Simulation summary

r²SCAN gives H1 P1 Ra1 Zn1 [P3m1] a conduction-band effective mass of 0.22 m_0.
r²SCAN gives Ir3 La3 Si1 [C2/m] a DOS at E_F with SOC of 0.49 per eV per atom and a spin-orbit-corrected cohesive energy E_coh of 5.90 eV per atom.